DFT results

cristobalite-type BPO4, +1% uniaxial strain along [100]; GGA-PBE; ΔE vs. the undeformed cell: 0.191 meV per atom; stress along the uniaxial loading direction (positive for tension): 1.174 GPa
BaSrTi2O6 in Pm, +0.8% biaxial strain in the (100) plane; PET-OMAD-S (machine-learned potential); ΔE vs. the undeformed cell: 0.823 meV per atom; mean biaxial stress (tension positive): 1.326 GPa
CsCl-type TaMo, +5.4% shear strain between [001] and [110]; rSCAN (remark: doubtful); ΔE vs. the undeformed cell: 8.787 meV per atom
LaCeO3 in P3m1, +2.4% biaxial strain in the (0001) plane; CHGNet 0.3.0 (machine-learned potential); ΔE vs. the undeformed cell: 9.236 meV per atom; mean biaxial stress (tension positive): 3.781 GPa
Se in P3121, -1.6% biaxial strain in the (0001) plane; PBE+D3; ΔE vs. the undeformed cell: 2.056 meV per atom; mean biaxial stress (tension positive): -0.486 GPa
TiWO5 in Amm2, +3.6% biaxial strain in the (001) plane, other dimensions held; PET-OMat-S (machine-learned potential); ΔE vs. the undeformed cell: 53.20 meV per atom; mean biaxial stress (tension positive): 15.96 GPa
gamma-Si3N4, +1% biaxial strain in the (001) plane; PET-OMat-S (machine-learned potential); ΔE vs. the undeformed cell: 2.945 meV per atom; mean biaxial stress (tension positive): 5.476 GPa
Th3P4-type Hf3N4, -1% biaxial strain in the (111) plane; GGA-PBE (remark: doubtful); ΔE vs. the undeformed cell: 3.005 meV per atom
ZrTi3O8 in C222, +0.8% biaxial strain in the (010) plane; GGA-PBE; ΔE vs. the undeformed cell: 1.254 meV per atom; mean biaxial stress (tension positive): 2.004 GPa
RhCo2Pt3 in P4/mmm, +1% uniaxial strain along [100], other dimensions held; MACE-MPA-0 (machine-learned potential); ΔE vs. the undeformed cell: 1.760 meV per atom; stress along the uniaxial loading direction (positive for tension): 3.934 GPa
TaWCo6 in P-6m2, -2% biaxial strain in the (10-10) plane; EAM (force field); ΔE vs. the undeformed cell: -3.370 meV per atom; mean biaxial stress (tension positive): 0.435 GPa
scheelite-type CaMoO4 in I41/a, -1.5% biaxial strain in the (001) plane; GGA-PBEsol; ΔE vs. the undeformed cell: 3.229 meV per atom; mean biaxial stress (tension positive): -2.799 GPa